{"formula": "LaNi2Ge", "sg": "R-3m", "xc": "DFT (r2SCAN)", "ΔHf [eV/atom]": -0.56}
{"formula": "YCd2", "sg": "P6/mmm", "xc": "DFT (r2SCAN)", "ΔHf [eV/atom]": -0.38}
{"formula": "RbCa2InCl6", "sg": "P21/m", "xc": "HSE06+D3", "ΔHf [eV/atom]": -2.29}
{"formula": "double perovskite LiSr2ReO6", "sg": "I4/m", "xc": "DFT (r2SCAN)", "ΔHf [eV/atom]": -2.58}